| Crystal | Space group | Case | Method | Remark | Result |
|---|---|---|---|---|---|
| cubic CsPbF$_{3}$ | - | - | HSE06@PBE | - | calculated minimum direct band gap 3.665 eV |
| Mn2SeTe | P-6m2 | -3.6% uniaxial strain along [0001], other dimensions held | AM05 | doubtful | DOS near E$_{F}$ (about ±0.2 eV) 0.357 states/eV per atom |
| trigonal PdReSe$_{4}$ | P3m1 | under 0.5 GPa | rev-vdW-DF2 | - | DOS near E$_{F}$ (about ±0.2 eV) 0.662 states/eV per atom; spin polarisation in the vicinity of the Fermi level 62.37 %; maximum site-projected spin moment 0.811 μB |
| W4SeTe7 | P3m1 | - | DFT (LDA) | - | calculated VBM–CBM gap 0.57 eV |